DFT results

r2SCAN+rVV10 predicts that Hf₀.₅Zr₀.₅O₂ in the tetragonal P42/nmc structure with K replacing 6.25% of the cations, charge-balanced by vacancies on 4.69% of the O sites (stress-free, one quasi-random Hf15Zr15K2O61 cell) (remark: the tetragonal cell is distorted, and is tetragonal only on average) has a density of 7.847 g/cm³ and an effective polar phonon frequency of 251 cm-1.
rev-vdW-DF2 gives solid Cr(C10H16Si)(CO)3 (C10H16Si has SMILES Cc1ccc([Si](C)(C)C)cc1) (molecular crystal, space group P21/c, 4 formula units per primitive cell) a density of 1.447 g/cm³ and a lattice constant along the unique axis of 17.540 Å.
r2SCAN+rVV10 gives tetragonal (P42/nmc) HfO2 with Pr on 18.8% of the cation sites and compensating vacancies on 4.69% of the O sites (stress-free, one quasi-random Hf26Pr6O61 cell) (remark: the tetragonal cell is distorted, and is tetragonal only on average; nearer to cubic than to tetragonal) a density of 9.715 g/cm³ and an effective polar phonon frequency of 247 cm-1.
GGA-PBEsol predicts that Re randomly substituted for Mo in Mo (space group Im-3m) (6.0 per 100 lattice sites) has a density of 11.1 g/cm³ and a volume change from the perfect crystal with as many sites (uncertain by 0.5 points or more) of -0.3 %.
rev-vdW-DF2 gives solid Mn(hfac)2(C3H6O)2 (C3H6O has SMILES CC(C)=O) (molecular crystal, space group Cc, an ordered model of a disordered crystal) a density of 1.798 g/cm³, a lattice constant along the unique axis of 13.034 Å and a lowest optical phonon wavenumber at Γ of 16 cm-1.
GGA-PBEsol predicts that F randomly substituted for Ir in IrAl (space group Pm-3m) (6.1 per 100 lattice sites, or 12% of the Ir sites) (remark: many defects may have changed form on relaxing; not fully relaxed) has a density of 12.3 g/cm³ and a volume change from the perfect crystal with as many sites (uncertain by 0.5 points or more) of 0.1 %.
rev-vdW-DF2 predicts that solid Tb(thd)3(C7H10N2) (C7H10N2 has SMILES CN(C)c1ccncc1) (molecular crystal, space group P21, 2 formula units per primitive cell) has a density of 1.341 g/cm³ and a lattice constant along the unique axis of 18.767 Å.
r2SCAN+rVV10 predicts that O-deficient, Na-doped monoclinic Hf₀.₅Zr₀.₅O₂ (P21/c), 6.25% of cation sites holding Na and 4.69% of O sites empty for charge neutrality (stress-free, one quasi-random Hf15Zr15Na2O61 cell) has a density of 7.543 g/cm³ and an effective polar phonon frequency of 344 cm-1.